Calculated properties

Crystal, Space group, System, Method, Remark, Result
K-doped tetragonal (P42/nmc) HfO2 with K on 6.25% of cation sites and compensating vacancies on 4.69% of O sites, -, "stress-free, Hf30K2O61 SQS supercell, one configuration", r²SCAN+rVV10, "the tetragonal cell is distorted, and is tetragonal only on average", mean Bader charge on K atoms 0.81 e; mean Bader charge on Hf atoms 2.73 e; mean Bader charge on O atoms -1.37 e
2H-AlN, -, "B–C defect pair (BAl–CN), charge +2, spin 1/2, about Cs symmetry, nucleus: N with 1 B at 1.51 Å and 3 Al at 1.92 to 2.00 Å, 2.57 Å from the atom with the most spin, mean of 2 alike", r²SCAN on HSE06 geometries, in a test radical the isotropic part was over 25% off the all-electron value, ¹⁴N isotropic hyperfine coupling constant 6.12 MHz; axial part b of the ¹⁴N hyperfine interaction (A∥ = a_iso + 2b) 1.56 MHz
solid CuBr, F-43m, etch reaction CuBr(s) + 2 PMe3(g) → CuBr(PMe3)2(g), r²SCAN+rVV10, -, total reaction energy per atom removed -1.00 eV
dimerized Si0.5Ge0.5(100)-(2×1) with all dimer atoms singly capped by chlorine, -, "etch step H(g) → H (on the site's neighbour Ge), with the surface's Si-Ge parted (the first reaction of H• near the Si-Ge back bond of (*Ge)2SiCl2; once the site has reacted with 1 Cl2), near the site: one Ge that starts bonded to Si at 2.37, Si at 2.39, Si at 2.42 and Ge at 2.47 Å, 1.22 nm² cell", r²SCAN+rVV10, includes the strain of a crowded layer; one random arrangement of the alloy; the saddle may be that of another motion, "out-of-plane dipole change per cell at the transition state (relative to the surface before reaction, positive outwards) 0.01 e Å; transition-state Hirshfeld charge of the reacting germanium atom -0.02 e; transition-state Hirshfeld charge of the reacting hydrogen atom -0.02 e"
surface-hydroxylated m-ZrO2(-111) (4.5 OH_br/nm²), -, "surface O atom (bonded to H and Zr, and to Al of the adsorbate; 0.4 Å above the adsorbate-free surface's top heavy atom) beside intact adsorbed AlMe2(OiPr), surface coverage 0.75 nm⁻²", PBEsol ΔSCF on r²SCAN+rVV10 geometries, "its lab check passed, but had no case like this; a bond of the surface opens", "O 1s BE (vs. E_vac of the adsorbate-free surface, one-point calibration to experiment) 536.94 eV; O 1s BE shift from the substrate signal 2.11 eV"
cassiterite (SnO2), -, "Ta–Zn defect pair (TaSn–ZnSn), charge +1, spin 1, about C1 symmetry, nucleus: Sn with 6 O at 2.02 to 2.21 Å, 3.69 Å from the atom with the most spin", PBEsol on HSE06 geometries, not a gapped ground state in this method, N↑ − N↓ in the atom's Voronoi cell -0.006 electrons
reaction Ir(cod)Cp(g) + 1/2 CH3OH(g) → Ir(s) + cod(g) + CpH(g) + 1/2 HCHO(g), -, "cod: 1,5-cyclooctadiene", RPBE//rev-vdW-DF2, "this method missed its lab check, putting depositions too far uphill", "electronic energy of reaction 0.15 eV; Gibbs reaction energy at 200 °C, all gases at 1 bar each -0.85 eV; Gibbs reaction energy at 300 °C, all gases at 1 bar each -1.04 eV; Gibbs reaction energy at 400 °C, all gases at 1 bar each -1.23 eV"
"bare TiN(111), ending in Ti", -, "O atom (bonded to 3 Ti of the surface; one of 4 alike) of reacted RuO4 (split into Ru (on Ti) and 4 × O (on Ti)), surface coverage 1.08 nm⁻²", r²SCAN ΔSCF on r²SCAN+rVV10 geometries, not checked against measurements; other products may be lower, "O 1s binding energy shift relative to O bonded to Ru in gas-phase RuO4 (work function of the adsorbate-free surface added) -4.39 eV; O 1s BE shift, initial-state part (adsorbate-free surface WF added, reference: O bonded to Ru in gas-phase RuO4) -1.75 eV; electronic relaxation part of the work-function-corrected oxygen 1s XPS shift vs. O attached to Ru in RuO4 vapour (Φ of the adsorbate-free surface added) -2.64 eV"
amorphous In-Ga-O with In:Ga = 1:2, -, "O atom (neighbours Ga at 1.91 Å (which has 5 O), Ga at 2.00 Å (5 O), In at 2.10 Å (5 O)), sample 3, generated by quenching, no defect introduced, smeared by 1 eV, energy axis anchored to the peak position measured for ZnO", r²SCAN with a full core hole, such values missed their lab check; a learned potential made the glass, O K-edge XAS peak position (5th of 5 peaks) 545.5 eV
P63mc 4H-SiC with 2.78% Pb occupancy of the Si sublattice (1.3×10²¹ cm⁻³), -, "ordered array of neutral impurities on hexagonal (h) sites, 4 nearest-neighbor C, pure host's r2SCAN lattice, local symmetry 3m, spin-orbit coupling neglected", r2SCAN meta-GGA, "not checked against measurements; another form is close in energy, and other methods may prefer it", "ΔE_VBM (doped minus undoped, host cores aligned) 0.086 eV; spectral weight PKm(k) of the valence band edge state 78 %; Pb contribution to the valence band maximum 6.2 %; conduction-band shift ΔEc relative to the undoped crystal, aligned at the host cores 0.046 eV; fraction of spectral weight preserved at the conduction band edge 97 %; fraction of the conduction band edge state on lead 1.7 %"
reaction AlH2(Cp)* → AlH2* + (Cp)* on Al-terminated Ni2Al3(10-11), -, -, optB88-vdW//rev-vdW-DF2, "this method puts whole depositions too far uphill; an adsorbate's ring lies on the surface, and has nearly left its metal", ΔE of reaction with adsorbates at infinite separation -0.48 eV
amorphous SiO2 with a surface OH density of 4.1 nm⁻², -, "reaction O-H* + SiH3Cl → O-SiH3* + HCl (first ligand exchange), cell area 1.45 nm²", transition-state theory on HSE06-D3(BJ)//r²SCAN+rVV10, r2SCAN+rVV10 missed its lab check on barriers; one patch of a glass that a learned potential made, log10(k/s⁻¹) from the adsorbed state at 300 °C 1.4; log10(k/s⁻¹) from the adsorbed state at 400 °C 2.8
"wz-Zn0.67Mg0.33O with In and compensating vacancies on 4.17% and 2.08% of the cation lattice sites, respectively", -, "zero stress, one Zn29Mg16In2O48 special quasirandom structure (SQS), single-domain", DFT (PBEsol), the same calculation in r2SCAN+rVV10 missed its lab check, d31 piezoelectric coefficient -9.3 pm/V; d15 piezoelectric coefficient -10.7 pm/V
rearranged form of bare β-Ga2O3(010), -, "recoil ejection of O from the surface, kick 25° from the outward normal at a random open azimuth to the O atom, which has 2 O-Ga bonds to the surface and is outermost, 1.37 nm² cell at 0 K", r²SCAN+rVV10 on r²SCAN geometries, not checked against measurements, rigid dissociation energy for loss of neutral O (no atoms relaxed) 6.38 eV
zinc-blende InP, F-43m, "Ga on P's site, charge 0, spin 1, about C3v symmetry, nucleus: In with 4 P at 2.56 Å, 4.92 Å from the atom with the most spin, mean of 3 alike", r²SCAN on HSE06 geometries, the ground state is unsure, N↑ − N↓ in the atom's Voronoi cell -0.002 electrons
gaseous AcOnBu, -, name: butyl acetate, binary-encounter-Bethe (BEB) theory on G0W0 levels//ωB97X-D3(BJ), not checked against measurements, "σ_ion (total, electron impact, 12 eV) 0.158 Å²; σ_ion (total, electron impact, 15 eV) 1.59 Å²; σ_ion (total, electron impact, 20 eV) 5.57 Å²; σ_ion (total, electron impact, 30 eV) 11.9 Å²; σ_ion (total, electron impact, 50 eV) 17.6 Å²; σ_ion (total, electron impact, 70 eV) 19.0 Å²"
intermetallic IrAl, #221, "La diffusion by exchange with a vacancy, Al-site substitutional–vacancy pair, vacancy also on the Al site", r2SCAN meta-GGA, -, Bader charge on La at the saddle point 1.24 e; local magnetic moment on La in the transition state 0 Bohr magnetons; saddle-point relaxation volume 20.0 Å3; d_min(La-Ir) at the TS 2.72 angstrom; d_min(La-Al) at the TS 3.03 angstrom
4H-SiC, -, "C–F defect pair (C_Si–F_i), Si(h) site, total magnetization 0 μ_B (q = +1) and 1 μ_B (q = 0)", DD-r²SCAN, "one charge is never the lowest (negative U); such barriers missed their lab check, and real ones can be far lower", "non-radiative electron-capture barrier by Marcus theory, starting from charge state +1 0.35 eV; classical activation energy for hole capture at charge 0, from the CC diagram 0.87 eV; Eb (Marcus), hole capture, q = 0 0.64 eV"
ZnSnO3 in the amorphous state, -, "reaction Sn-O + H2O → Sn-OH + H-O of one molecule with one Sn-O bond, one Sn–O bond (2.02 Å, chosen for a low saddle-point energy), Sn under attack 5-fold coordinated by O, leaving O shared by 1 Zn and 2 Sn at 117° and 141° to the bond", r²SCAN on r²SCAN+rVV10 geometries, "barely checked against measurements; a learned potential made the glass; other bonds change too; probably about 0.2 eV too low, to judge by coupled cluster on molecules; the search is unsure in glasses with a metal; includes the molecule's move from another atom, where it may react more easily", energy barrier relative to the most stable pre-reaction complex at the bond 0.43 eV
gaseous Fe(C6H6)(C4H6)⁺, -, "doublet, cation of: (benzene)(butadiene)iron", ωB97X-D3(BJ), -, net Hirshfeld charge on the Fe atom 0.16 e; Hirshfeld charge on the benzene ligand 0.57 e; Hirshfeld charge on the butadiene ligand 0.27 e; spin population (Hirshfeld) of the iron atom 1.03; Hirshfeld spin population on the benzene ligand 0.00; Hirshfeld spin population on the butadiene ligand -0.03
gas-phase abstraction Rh(EtCp)(cod) + OH → Rh(cyclo[C(CH2CH2)CHCHCHCH])(cod) + H2O, -, "cod: 1,5-cyclooctadiene", ωB97M-V//ωB97X-D3(BJ), this method missed its lab check on activation energies, "enthalpy of activation at 298 K (doublet pathway, from separated reactants) 3.9 kJ mol⁻¹"
gaseous V(SH)2, -, name: bis(sulfanyl)vanadium, binary-encounter-Bethe (BEB) theory on G0W0 levels//ωB97X-D3(BJ), not checked against measurements, "σ_ion (total, electron impact, 10 eV) 0.122 Å²; σ_ion (total, electron impact, 12 eV) 1.38 Å²; σ_ion (total, electron impact, 15 eV) 3.48 Å²; σ_ion (total, electron impact, 20 eV) 6.55 Å²; σ_ion (total, electron impact, 30 eV) 10.3 Å²; σ_ion (total, electron impact, 50 eV) 12.7 Å²"
oxygen vacancy with incorporated hydrogen near the interface between amorphous HfO2 and the amorphous Al2O3 beneath it, -, "1.9 Å deep in a-HfO2, measured from interface 1", HSE06 hybrid DFT, one site in one model; a metastable level; the passivant doesn't stay bonded at the defect; a nearby site is lower; a lower state of another sort isn't counted; includes a wider rearrangement of the stack; its depth differs with its charge; this method missed its lab check, thermodynamic transition level ε(+3/+2) relative to the valence band maximum of amorphous HfO2 4.87 eV; thermodynamic transition level ε(+2/+1) relative to the valence band maximum of amorphous HfO2 0.85 eV
0.5 ML O(3-fold hollow)/W(110)-(2×1), -, "Mo atom (in C5MoO5; bonded to 5 C, and to O of the surface) of reacted Mo(CO)6 (split into C5MoO5 (on O) and CO (on W)), surface coverage 0.88 nm⁻²", PBEsol ΔSCF on r²SCAN+rVV10 geometries, not checked against measurements; other products may be lower; less sure for a transition metal in a compound, Mo 3d5/2 core-level shift vs. Mo bonded to 6 C in gaseous molybdenum hexacarbonyl (adsorbate-free surface work function added) -1.61 eV